non-crystalline SiO2 with 4.1 surface OH groups per square nanometer, reaction [C2H3O2]* + MoOF4 → F* + [C2H3O2]MoOF3 at a full inhibitor layer of acetic acid (bound by AcOH + OH* → C2H3O2* + H2O; 3.4 per nm²), less one molecule per cell,, lateral cell area: 1.45 nm² by ωB97M-V//r2SCAN+rVV10 (remark: not checked against measurements; from a constrained structure, not a true saddle; one patch of a glass that a learned potential made; the slab has a lower form) → apparent barrier (transition state vs. separated reactants) -0.46 eV, surface reaction barrier starting from the adsorbed state 0.61 eV